{"compound": "a-InGaZnO₄ cooled at a rate of 270 × 10¹² K/s", "system": "In atom (bonded to 5 O; 3.21 Å from the defect) at interstitial H (charge +1; as a hydroxyl; nearest metals Zn at 2.3 Å, Zn at 2.4 Å, Ga at 2.5 Å, Ga at 2.8 Å and In at 3.2 Å)", "method": "r²SCAN", "remark": "not checked against measurements; a learned potential made the glass; without the cell's charged background, about 0.2 eV higher per unit of positive charge; with the core hole its sign may differ", "initial-state In 1s binding-energy shift (relative to its element's mean in the defect-free film) [eV]": 0.83, "initial-state In 1s binding-energy shift (relative to the same atom without the defect) [eV]": 0.28}
{"compound": "amorphous phase of In-Ga-Zn-O with 2:1:1 cation stoichiometry", "system": "In atom (bonded to 5 O; to 6 O without the defect; 3.84 Å from the defect) at an O vacancy holding one H (charge -1; as H on metal; the missing O was bonded to 2 In and 1 Ga; nearest metals Ga at 1.5 Å, In at 1.7 Å, In at 2.3 Å, Ga at 3.8 Å and In at 3.9 Å)", "method": "r²SCAN", "remark": "not checked against measurements; a learned potential made the glass; metals trap two of the electrons, and in HSE06 such forms are almost never as stable as charge +1; without the cell's charged background, about 0.2 eV higher per unit of positive charge; with the core hole its sign may differ", "initial-state In 1s binding-energy shift (relative to its element's mean in the defect-free film) [eV]": -0.28, "initial-state In 1s binding-energy shift (relative to the same atom without the defect) [eV]": 0.00}